{"compound": "rhombohedral In4AlP4As", "space_group": "R3m, #160", "method": "GGA-PBEsol", "reciprocal of the direction-averaged inverse hole effective mass [m_e]": 0.142}